With HSE06-D3(BJ)//r²SCAN+rVV10, we obtain for the reaction OH* + AcOH → OAc* + H2O (surface group's replacement) on hydroxylated TiO2 (anatase) (001), 4.7 terminal OH/nm^2 (periodic surface cell, 1.28 nm²) (remark: not checked against measurements; a higher saddle may lie on the way; the saddle covers only a later part of the step; the saddle covers only part of the step) a reverse barrier (from the adsorbed products) of 0.01 eV.
With HSE06-D3(BJ)//r²SCAN+rVV10 with a CCSD(T) cluster correction, we obtain for the etch step (*N)2(*NH)SiCl + H2O(g) → (*N)2SiCl(OH)···*NH2 (H2O adding across the Si-N back bond (to *NH)) on β-Si3N4(0001) with 6.0 Cl and 6.0 NH per nm² (1.50 nm² cell) (remark: r2SCAN+rVV10 missed its lab check on barriers; other bonds change too; the product isn't quite the equation's) a reverse barrier of 1.59 eV.
With r²SCAN+rVV10, we obtain for trivalent Si center back-bonded to two Si atoms and one O atom near the Si(001)/HfSiO4 interface (0.7 Å into the Si from interface 1, the upper (001) face of Si against HfSiO4, total charge 0, reaction: among the atoms of Si• + HCl, a step that breaks O-Hf and O-H and forms Si-H and Si-Cl) (remark: one path at one site in one model; a more direct path may be much lower; not checked against measurements) a reverse barrier of 1.25 eV.
With RPBE//r²SCAN+rVV10, we obtain for the etch step (*Si)GeCl3 + Cl(g) → *Si• + GeCl4(g) (Cl• breaking the last Ge-Si back bond, from the Ge side) on Si(111) with every top Si atom bearing a single H (1.15 nm^2 surface supercell) (remark: r2SCAN+rVV10 missed its lab check on barriers; its electronic state is in doubt; semilocal DFT tends to lower or remove radicals' barriers) a reverse barrier (from the adsorbed products) of 1.31 eV and an overall barrier (largest rise from any state to a later one, desorption included) of 0.28 eV.